DFT results

Compound & Symmetry & System & Theory & Remark & Result \\
\hline
MgO(100)-supported Ru_3 cluster (bare support) & - & adsorption only, no surface reaction & r2SCAN+rVV10 & this method missed its lab check; its magnetic state differs between methods & energy of the heaped or upright form less the flat-lying form -0.68 eV \\
amorphous InGaZnO4 of low density (5.53 g/cm³) & - & In atom (bonded to 5 O at 2.07 to 2.49 Å), defect-free, quenched sample 7 & r2SCAN with semicore states & such values missed their lab check, which had only other elements; a learned potential made the glass & QCC C_Q for In-115 154 MHz \\
polar o-ZrO$_{2}$ co-doped on the cation sublattice with Mg (3.12%) and Ta (6.25%) & - & mechanically free, single Zr$_{29}$Ta$_{2}$MgO$_{64}$ SQS, monodomain, long axis as 1, polarization as 3, sign of P taken from the fluorite reference & r2SCAN meta-GGA & not checked against measurements & C11 337 GPa; C22 381 GPa; C33 375 GPa; C23 122 GPa; C13 94 GPa; C12 127 GPa \\
reaction Sc(N(CH3)2)3(g) + 6 [AlH(CH3)2]2(g) → Al3Sc(s) + 9 Al(CH3)3(g) + 3 HCN(g) + 9 H2(g) & - & - & r2SCAN+rVV10//rev-vdW-DF2 & this method missed its lab check, putting depositions too far uphill & electronic contribution to the reaction energy 9.85 eV; ΔG at 200 °C with each gas at 1 bar -1.15 eV; ΔG at 300 °C with each gas at 1 bar -3.14 eV; ΔG at 400 °C with each gas at 1 bar -5.14 eV \\
Si adatom on Rh-terminated Pnma Rh2Si(100) & - & unreconstructed surface, lowest-energy termination & r2SCAN meta-GGA & not checked against measurements & attempt frequency ν$_{0}$ (Vineyard) along [010] 41 THz; imaginary frequency of the transition state for diffusion along [010] (absolute value) 2.5 THz \\
reaction Si$_{2}$H$_{6}$* + F* → SiH$_{3}$SiH$_{2}$* + HF* on the Mo(111) surface & - & - & harmonic transition-state theory on rev-vdW-DF2 & this method missed its lab check on barriers; the path may rise further; only an estimate, as no saddle converged; further bonds break past the saddle & log10 of the forward reaction rate per site in s⁻¹ at unit coverages and 200 °C 11.3; log10 of the forward reaction rate per site in s⁻¹ at unit coverages and 300 °C 11.4; log10 of the forward reaction rate per site in s⁻¹ at unit coverages and 400 °C 11.5; log10 of the reverse rate coefficient in s⁻¹ per surface site at 300 °C, for unit coverages of the reacting species 10.8 \\
Si & #227 & primary knock-on silicon atom, single 14.3 eV recoil along [-1 -0.48 0.9] in a 144-atom cell at 0 K, 4-fold Si coordination, launched 16° from the vector to a bonded neighbour, initial line of flight passing 0.7 Å from the Si atom 2.3 Å ahead & r2SCAN molecular dynamics & - & potential energy relative to the perfect crystal at 3.43 fs 1.00 eV; potential energy relative to the perfect crystal at 5.83 fs 3.18 eV; potential energy relative to the perfect crystal at 8.54 fs 6.42 eV; potential energy relative to the perfect crystal at 12.15 fs 7.38 eV; potential energy relative to the perfect crystal at 17.54 fs 4.10 eV; potential energy relative to the perfect crystal at 25.16 fs 4.71 eV \\
hydroxylated ($\bar{1}$11) face of monoclinic-phase HfO$_{2}$ bearing 2.3 terminal and 2.3 bridging OH groups per square nanometer & - & C atom (in C9H24HfN3; bonded to 3 H and C; one of 3 alike) of the adsorbed product of the step O-H* + Hf(NEtMe)4 → O-Hf(NEtMe)3* + HNEtMe, surface concentration Γ = 0.76 nm⁻² & r2SCAN ΔSCF on r2SCAN+rVV10 geometries & not checked against measurements; the product may have lower forms & shift in C 1s binding energy from that of C bonded to 3 H and another C in tetrakis(ethylmethylamino)hafnium vapour -0.15 eV; initial-state part of the C 1s shift (relative to C bonded to 3 H and C in gaseous Hf(NEtMe)4) 0.57 eV; final-state (screening) part of the C 1s shift (relative to C bonded to 3 H and C in gaseous Hf(NEtMe)4) -0.72 eV \\